r2SCAN+D4 gives Ca4SrO5 (#12) (+1.6% biaxial strain in the (001) plane, other dimensions held) a mean clamped-ion dielectric constant of 3.515 and a n∞ (orientational average) of 1.875.